Computed values

ordered Cd0.5Zn0.5O (#156), (0001) in-plane biaxial strain of +2.4%, no out-of-plane cell relaxation / PBEsol / strain energy: 10.10 meV/atom / average in-plane normal stress (+ tensile, − compressive): 5.189 GPa
ordered InSb0.25As0.75 (#215), under +1.12% shear between [110] and [001] / PBEsol / strain energy: 0.263 meV/atom / τ_shear: 0.298 GPa
Ga2AlAs2Sb (#8), ε_[001] = -0.75%, uniaxial / PBE / strain energy: 0.358 meV/atom / uniaxial stress (tension positive): -0.488 GPa
ZnSiN2 (#160), +0.8% (0001) biaxial strain / PBE+D3(BJ) / strain energy: 1.537 meV/atom / average in-plane normal stress (+ tensile, − compressive): 3.104 GPa
In2Ga2As3P (#156), +2% (10-10) biaxial strain / GFN1-xTB (tight binding) / strain energy: 6.668 meV/atom / average in-plane normal stress (+ tensile, − compressive): 2.151 GPa
MgZnO2 (P4/mmm), -3% uniaxial strain along [100] / PBE+D3 / strain energy: 7.282 meV/atom / uniaxial stress (tension positive): -8.280 GPa
tetragonal PbTiO3, +2.4% (100) biaxial strain / PBE / strain energy: 4.925 meV/atom / average in-plane normal stress (+ tensile, − compressive): 2.396 GPa
HfSi2N4 (#9), ε_[100] = -2.4%, uniaxial / PET-OMAD-S (machine-learned potential) / strain energy: 5.223 meV/atom / uniaxial stress (tension positive): -6.654 GPa
BaPbSn2O6 (P4/mmm), +1.2% shear strain between [110] and [001] / PBEsol / strain energy: 0.410 meV/atom / τ_shear: 1.037 GPa
ordered Sn0.3Si0.7 (#160), -2.4% (0001) biaxial strain / PBEsol / strain energy: 13.59 meV/atom / average in-plane normal stress (+ tensile, − compressive): -3.808 GPa
LaYO3 (P3m1), -3.6% biaxial strain in the (0001) plane / rev-vdW-DF2 / strain energy: 34.02 meV/atom / average in-plane normal stress (+ tensile, − compressive): -10.43 GPa
ZrTi6PtSi8 (#6), ε_[001] = +2.25%, uniaxial / PET-OMat-S (machine-learned potential) / strain energy: 2.526 meV/atom / uniaxial stress (tension positive): 2.324 GPa
SrCaZr2O6 (#121), ε_[001] = -2%, uniaxial / SevenNet-l3i5 (machine-learned potential) / strain energy: 5.759 meV/atom / uniaxial stress (tension positive): -6.737 GPa
NaMnF4 (#14), (001) in-plane biaxial strain of +3%, no out-of-plane cell relaxation / PET-OMat-S (machine-learned potential) / strain energy: 6.910 meV/atom / average in-plane normal stress (+ tensile, − compressive): 2.453 GPa
Ta3Mo2CrN6 (#12), (001) in-plane biaxial strain of -2.25%, no out-of-plane cell relaxation / PET-OMat-S (machine-learned potential) / strain energy: 23.48 meV/atom / average in-plane normal stress (+ tensile, − compressive): -17.52 GPa
HfSe2, nanosheet, in-plane ε_xx = ε_yy = +1.6% / LDA / strain energy: 5.110 meV/atom / avg. in-plane σ_2D (tension > 0): 1.350 N/m
HfIr3Rh3As4 (#38), +2% (100) biaxial strain / MACE-MPA-0 (machine-learned potential) / strain energy: 5.786 meV/atom / average in-plane normal stress (+ tensile, − compressive): 2.702 GPa
spinel ZnIn2O4 (Fd-3m), -2.4% uniaxial strain along [001] / WC / strain energy: 2.833 meV/atom / uniaxial stress (tension positive): -2.810 GPa
Sc5Al2N7 (#166), +0.5% (0001) biaxial strain / PBE / strain energy: 0.746 meV/atom / average in-plane normal stress (+ tensile, − compressive): 2.467 GPa
PtNiGeSi (#6), (100) in-plane biaxial strain of +3%, no out-of-plane cell relaxation / PET-OMat-S (machine-learned potential) / strain energy: 21.87 meV/atom / average in-plane normal stress (+ tensile, − compressive): 7.353 GPa
zinc blende GaAs (#216), ε_[110] = +1%, uniaxial / GFN1-xTB (tight binding) / strain energy: 0.556 meV/atom / uniaxial stress (tension positive): 0.743 GPa
ordered MoS1.75Se0.25 (#6), (001) in-plane biaxial strain of -4.5%, no out-of-plane cell relaxation / GFN1-xTB (tight binding) (remark: doubtful: it relaxed to a cell whose proportions differ from the given one's by over 8%) / strain energy: 46.53 meV/atom / average in-plane normal stress (+ tensile, − compressive): -9.931 GPa
CoNiCu2 (#44), ε_[001] = +3%, uniaxial / EAM (force field) / strain energy: 5.333 meV/atom / uniaxial stress (tension positive): 4.696 GPa
SiO2 (#20), +1% (001) biaxial strain / CHGNet 0.3.0 (machine-learned potential) / strain energy: 0.514 meV/atom / average in-plane normal stress (+ tensile, − compressive): 0.510 GPa